Computed values

Os(i) in ZrN (space group Fm-3m) was studied in r2SCAN (remark: not checked against measurements; it pushes an atom of N off its site), where its solution energy of Os relative to bulk Os equals 9.84 eV. Within optB86b-vdW on r²SCAN geometries, Cr(Ru) in RuTi (space group Pm-3m) (remark: not checked against measurements) is found to have a dissolution energy of Cr with elemental bulk Cr and Ru as reference states of 1.05 eV. O(i) in Ta2C (space group P-3m1) (most stable configuration, O chemical potential from H2O (reactant) and H2 (product)) was studied in PBEsol on rescaled r²SCAN geometries (remark: not checked against measurements), where its solution energy without ZPE correction equals 0.20 eV and its zero-point-corrected dissolution energy (zero-point term from r²SCAN) equals -0.01 eV. Fe(C) in W2C (space group P-31m) (lowest-energy inequivalent site, rich limits bounded by the elemental phases or spontaneous vacancy formation, competing compounds not considered) was studied in r2SCAN (remark: not checked against measurements), where its heat of solution of bulk iron at the W-rich limit equals 3.81 eV and its heat of solution of bulk iron at the C-rich limit equals 3.89 eV. La(Si) in ZrSi2 (space group Cmcm) (lowest-energy inequivalent site, rich limits bounded by the elemental phases or spontaneous vacancy formation, competing compounds not considered) was studied in PBEsol on r²SCAN geometries (remark: not checked against measurements), where its heat of solution of bulk lanthanum at the Zr-rich limit equals 2.45 eV and its heat of solution of bulk lanthanum at the Si-rich limit equals 3.58 eV. Within PBEsol on r²SCAN geometries, Fe(N) in Ta4N5 (space group I4/m) (lowest-energy inequivalent site, rich limits bounded by the elemental phases or spontaneous vacancy formation, competing compounds not considered) (remark: not checked against measurements) is found to have a heat of solution of bulk iron at the Ta-rich limit of 1.10 eV and a heat of solution of bulk iron at the N-rich limit of 3.37 eV. Cd(N) in TiTaN2 (space group I41/amd) (ordered alloy) was studied in PBEsol on r²SCAN geometries (remark: not checked against measurements), where its heat of solution of cadmium (references: bulk Cd, N2) equals 9.97 eV. an Pd atom inserted into amorphous TaC (largest interstitial voids as initial sites, relaxed, arithmetic mean over sites) was studied in r2SCAN (remark: not checked against measurements; a learned potential made the glass; the glass settled further at some sites), where its solution energy referenced to bulk Pd equals -0.39 eV. Within r2SCAN, Nb on Pt's site in PtAl2 (space group Fm-3m) (rich limits set by the pure elements or spontaneous vacancies, ignoring other compounds) (remark: not checked against measurements) is found to have a heat of solution of bulk niobium at the Pt-rich limit of 4.87 eV and a heat of solution of bulk niobium at the Al-rich limit of 1.97 eV. Au(i) in RuSi (space group Pm-3m) was studied in r2SCAN (remark: not checked against measurements; it pushes an atom of Si off its site), where its solution energy of Au relative to bulk Au equals 8.67 eV. W(Al) in RhAl (space group Pm-3m) (Δμi ≤ 0 and vacancy E_f ≥ 0 as the only bounds on the rich limits, no limits from other compounds) was studied in RPBE on r²SCAN geometries (remark: not checked against measurements), where its heat of solution of bulk tungsten at the Rh-rich limit equals 1.69 eV and its heat of solution of bulk tungsten at the Al-rich limit equals 3.27 eV. Within r²SCAN+rVV10 on rescaled r²SCAN geometries, Br at a vacancy trap on the Ti sublattice of TiAlN2 (space group I41/amd) (Br next to 6 N and 3 Ti and 1 Al, one Al atom moved from its own site to a site of Ti, including the vacancy's formation, Br taken from HBr with release of H2, removed Ti referred to the pure element) (remark: not checked against measurements) is found to have a solution energy without ZPE correction of 10.44 eV and a zero-point-corrected dissolution energy (zero-point term from r²SCAN) of 10.46 eV.